[DFT (PBE)] trigonal Ga2AlAs3 [P3m1, #156] (remark: doubtful: it includes the strain energy of another functional's geometry): formation energy from the elements = -0.38 eV atom⁻¹
[revPBE] tetragonal BaRu2Bi2 [I4/mmm, #139]: formation energy from the elements = -0.04 eV atom⁻¹